Calculated properties

* Ge3SiC2 (Imm2), at 5 GPa: r2SCAN mean atomic volume 14.9 A^3/atom
* Ge2Si (I4/mmm), started as I4/mmm: TM mean atomic volume 18.5 A^3/atom
* MgZn2O3 (I-4m2), +1% biaxial strain in the (110) plane: PBEsol mean atomic volume 11.9 A^3/atom
* Ne (P6_3/mmc), at 1.5 GPa: r²SCAN+D3(BJ) mean atomic volume 14.4 A^3/atom